Q: What does HSE06-D3(BJ)//r2SCAN+rVV10 give for the etch step *SbH + HBr(g) → Br (on 1 Ga) + *SbH-H (HBr splitting its H-Br bond; once the site has reacted with 1 HBr) on bare GaSb(110) (1.58 nm² cell) (remark: not checked against measurements; a barrierless path may exist)?
A: The activation barrier relative to the adsorbed reactants is 0.71 eV, the ΔE$_{TS}$ vs. isolated reactants is -0.09 eV and the back-reaction barrier is 0.59 eV.

Q: What does rev-vdW-DF2//r2SCAN+rVV10 give for the etch step (*Ge)2GeBr2 + HF(g) → (*Ge)GeBr2F + *GeH (HF breaking the Ge-Ge back bond; once the site has reacted with 1 Br2) on Ge(111) with one Br bonded to every outermost Ge atom (in-plane supercell area: 1.25 nm2) (remark: r2SCAN+rVV10 missed its lab check on barriers; a barrierless path may exist; a higher saddle may lie on the way; an adsorbed atom starts beneath the surface; includes the strain of a crowded layer; other bonds change too; the path was followed in a higher electronic state; the saddle covers only a later part of the step)?
A: The E$_a$ from the initial state of the path is 1.35 eV and the ΔE$_{TS}$ (relative to the separated reactants) is -0.66 eV.

Task: estimate the RPBE//r2SCAN+rVV10 result for the reaction SiH3* → SiH2* + H* (decomposition of an adsorbed fragment; the group's H moves to a surface Si atom that is three or more bonds from its site, and its Si atom bonds to a surface Si atom that is two bonds from its site) at the two atoms of one dimer (Si-SiH3 and Si-H) on otherwise clean Si(001)-2×1 with an in-plane strain of −1.5% (2.29 nm² simulation cell) (remark: r2SCAN+rVV10 missed its lab check on barriers; a bare dimer is flat rather than buckled in some state; a spin crossing wasn't calculated; its electronic state is in doubt).
Answer: E$_{act}$ 1.40 eV and reverse barrier height E$_b$,rev 1.62 eV

Task: estimate the RPBE//r2SCAN+rVV10 result for the reaction GeH3* → GeH2* + H* (decomposition of an adsorbed fragment; the group's H moves to a surface Ge atom that is three or more bonds from its site, and its Ge atom bonds to a surface Ge atom that is two bonds from its site) at the two atoms of one dimer (Ge-GeH3 and Ge-H) on otherwise clean Si(001)-2×1, with its top layer of Ge (2.36 nm² cell) (remark: r2SCAN+rVV10 missed its lab check on barriers; a state with two lone dangling bonds may have a lower, spin-polarized form).
Answer: E$_{act}$ 1.14 eV and reverse barrier height E$_b$,rev 0.73 eV

Task: estimate the HSE06-D3(BJ)//r2SCAN+rVV10 result for the reaction O-H* + MgCp2 → O-Mg(C5H5)* + CpH (first ligand exchange) on amorphous SiO$_2$ with a surface OH density of 4.1 nm⁻² (computational cell spanning 1.45 nm^2) (remark: r2SCAN+rVV10 missed its lab check on barriers; a higher saddle may lie on the way; one patch of a glass that a learned potential made; the reference surface relaxed to a lower form).
Answer: energy barrier relative to the adsorbed reactants 0.20 eV, ΔE$_{TS}$ (vs. separated reactants) -0.96 eV, backward activation energy from the adsorbed product complex 0.62 eV and largest energy rise from any state to any later state along the reaction coordinate, including product desorption 0.70 eV

Task: estimate the ωB97M-V//r2SCAN+rVV10 result for the reaction C2H5* + H* → C2H6(g) (recombinative desorption) at two bonded surface atoms (In-C2H5 and As-H) on otherwise clean (110)-oriented InAs surface (1.57 nm² simulation cell) (remark: r2SCAN+rVV10 missed its lab check on barriers).
Answer: E$_{act}$ 1.71 eV and backward barrier from the adsorbed products 2.41 eV

Task: estimate the RPBE//r2SCAN+rVV10 result for the etch step (*P)2(*PH)GaF → the surface without it + GaF(g) (GaF leaving; once the site has reacted with 1 HF) on bare GaP(110) surface (in-plane supercell area: 1.25 nm2) (remark: not checked against measurements; a spin crossing wasn't calculated; a structure isn't fully relaxed; it's only for a move to another site; its electronic state is in doubt; the saddle may be that of another motion).
Answer: E$_{act}$ 2.70 eV and backward barrier from the adsorbed product state 1.27 eV

Task: estimate the RPBE//r2SCAN+rVV10 result for the reaction N-H* + B(NMe2)3 → N-B(NMe2)2* + HNMe2 (first ligand exchange) on β-Si$_3$N$_4$(0001) functionalized with 6.0 NH$_2$ and 6.0 NH per square nanometer (computational cell spanning 1.50 nm^2) (remark: r2SCAN+rVV10 missed its lab check on barriers).
Answer: energy barrier relative to the adsorbed reactants 2.66 eV, ΔE$_{TS}$ (vs. separated reactants) 3.13 eV, backward activation energy from the adsorbed product complex 2.24 eV and largest energy rise from any state to any later state along the reaction coordinate, including product desorption 3.13 eV

Task: estimate the r2SCAN+rVV10 result for the reaction PHC(CH3)3* → PH* + H* + CH2C(CH3)2(g) (β-hydride elimination; the group's β H atom goes to a surface As atom that is three or more bonds from its site) at two bonded surface atoms (Ga-PHC(CH3)3 and As-H) on otherwise clean (110)-oriented GaAs surface (1.35 nm² simulation cell) (remark: not checked against measurements; a higher saddle may lie on the way).
Answer: E$_{act}$ 2.54 eV and reverse barrier from an intermediate 1.28 eV

Q: What does rev-vdW-DF2//r2SCAN+rVV10 give for the reaction ZrCp(NMe2)3 → Zr(C5H5)(NMe2)2* + NMe2* (dissociative adsorption) on bare ($\bar{1}$11) surface of monoclinic HfO$_2$ (1.31 nm² simulation cell) (remark: r2SCAN+rVV10 missed its lab check on barriers; a more strongly bound state lies off this path)?
A: The activation barrier relative to the adsorbed state is 0.69 eV and the ΔE‡_overall, largest rise from any state to a subsequent one is 0.69 eV.

Q: What does HSE06-D3(BJ)//r2SCAN+rVV10 give for the ligand transfer F* + B(OCH3)3 → OCH3* + BF(OCH3)2, which hands OCH3 to a top Zn atom (originally bonded to 4 F and 1 O) on fluorinated wurtzite ZnO(10$\bar{1}$0) with 11.9 F/nm² (in-plane supercell area: 1.34 nm2) (remark: r2SCAN+rVV10 missed its lab check on barriers; a higher saddle may lie on the way; a lower path may exist; the surface is metastable, as it has a lower form)?
A: The activation barrier relative to the adsorbed state is 0.91 eV and the maximum energy climb along the path through desorption, from any state to a later one is 1.06 eV.

Task: estimate the rev-vdW-DF2//r2SCAN+rVV10 result for the etch step (*N)(*O)2SiF + HF(g) → (*N)(*O)SiF2 + *OH (HF breaking the Si-O back bond, with a neighbouring group of the surface as the proton's relay) on amorphous Si$_2$N$_2$O terminated with 1.7 NH$_2$, 3.4 OH and 3.4 NH groups per nm² (Si centre, starting bond lengths Si–F 1.59 Å, Si–O 1.62 Å, Si–O 1.62 Å, Si–N 1.70 Å, 1.62 Å bond cleaved, surface area per cell 1.18 nm²) (remark: r2SCAN+rVV10 missed its lab check on barriers; its edge-sharing tetrahedra may be unusually reactive; one patch of a glass that a learned potential made; one site of one small amorphous model; the saddle may be that of another motion; the surface is metastable, as it has a lower form).
Answer: activation barrier relative to the adsorbed reactants 1.77 eV, ΔE$_{TS}$ vs. isolated reactants 0.99 eV and back-reaction barrier 1.33 eV